{"compound": "MgBeSn2P4", "space_group": "I-4", "system": "(114) surface", "method": "r2SCAN meta-GGA", "remark": "may be polar", "surface energy [J/m2]": 0.91}
{"compound": "PbTi2SnO6", "space_group": "Amm2", "system": "(113) surface", "method": "r2SCAN meta-GGA", "surface energy [J/m2]": 0.78}
{"compound": "La2Ir2Si", "space_group": "C2/c", "system": "(31-1) surface", "method": "DFT-LDA", "surface energy [J/m2]": 1.31}
{"compound": "Sr3Pd2Ga9", "space_group": "Immm", "system": "(011) surface", "method": "r2SCAN+rVV10", "remark": "perhaps lowered by a distortion", "surface energy [J/m2]": 0.96}
{"compound": "Sr3Zn4Ge4", "space_group": "Immm", "system": "(013) surface", "method": "r2SCAN+rVV10", "surface energy [J/m2]": 1.00}
{"compound": "magnesiochromite (magnesium chromite)", "system": "(331) face", "method": "r2SCAN+U", "surface energy [J/m2]": 2.29}
{"compound": "Sm2BeGa2O7", "space_group": "P-421m", "system": "(201) surface", "method": "r2SCAN meta-GGA", "surface energy [J/m2]": 1.37}
{"compound": "Nb4RuTa4(310) surface", "space_group": "I4/mmm, No. 139", "method": "r2SCAN meta-GGA", "surface energy [J/m2]": 2.80}
{"compound": "Nb3Sb(110) surface", "space_group": "Pm-3n, No. 223", "method": "DFT (PBEsol)", "surface energy [J/m2]": 2.24}
{"compound": "InSbSe3(11-20) surface", "space_group": "R3m, No. 160", "method": "r2SCAN+rVV10", "surface energy [J/m2]": 0.52}
{"compound": "Cu3O6V(120) surface", "space_group": "Cmc21, No. 36", "method": "r2SCAN+U", "remark": "perhaps lowered by a distortion", "surface energy [J/m2]": 0.49}
{"compound": "Hf2N4Zr(101) surface", "space_group": "C2/m, No. 12", "method": "r2SCAN meta-GGA", "surface energy [J/m2]": 1.39}